Calculated properties

tetragonal intermetallic Nb2MnCo9 (#123); DFT-r2SCAN; maximum ρλ over the transport axes 23.3 ×10⁻¹⁶ Ω m²; spin polarization of the current -1 %
triclinic magnesium titanium vanadium nitride (Mg3Ti2VN6) (#2); DFT-HSE06; calculated band gap 1.39 eV
trigonal CsMo3Br3Cl4 (#163); DFT-HSE06; calculated direct gap Eg^dir 3.86 eV; calculated band-gap energy (incl. SOC) 3.84 eV
monoclinic C7H5MgNO5 (#14); r2SCAN+rVV10; 11 component of the elastic stiffness tensor in Voigt notation 127 GPa; 12 component of the elastic stiffness tensor in Voigt notation 17.7 GPa; 13 component of the elastic stiffness tensor in Voigt notation 36.5 GPa; 22 component of the elastic stiffness tensor in Voigt notation 29.4 GPa; 23 component of the elastic stiffness tensor in Voigt notation 21.3 GPa; 33 component of the elastic stiffness tensor in Voigt notation 58.0 GPa